According to GGA-PBEsol, GeSn3Si2N8 (Pm, monoclinic) has a density of 5.175 g/cm³, a mean distance to the nearest neighbour of 1.835 Å, a lattice constant a of 8.287 Å, a lattice constant b of 3.176 Å, a lattice constant c of 8.371 Å and a β of the conventional cell of 119.6 °.

According to r2SCAN+rVV10, a neutral S vacancy defect (Vac_S) in 1T-TiS2 (P-3m1, trigonal) (27-atom supercell) (remark: doubtful) has a density of states within about 0.4 eV of the Fermi level of 0.348 states/eV per atom.